Task: estimate the RPBE+D4 result for Ti diffusion along the coincidence interface of Cu(111) with two sheets of graphene (matched at 12:13 surface cells, rotated by 16.1°, graphene strained by -1.5% and -1.5%) (remark: the same calculation in r2SCAN missed its lab check; an idealized interface).
Answer: energy difference between the substitutional Ti–vacancy pair on Cu sites and the most stable state of Ti there 1.17 eV